Simulation summary

lithium hafnium oxide (Li8HfO6) (space group R-3) by PBEsol → wavenumber of the lowest-lying optical phonon at the Brillouin zone centre (negative if imaginary) 197.9 cm^-1, ⟨ε∞⟩ 3.373, long-wavelength index of refraction (isotropic average) 1.837, ne − no 0.025
α-NiS (space group P63/mmc), +2% uniaxial strain along [1-100] by PBE (remark: doubtful) → mean Fermi speed 3.453 10⁵ m/s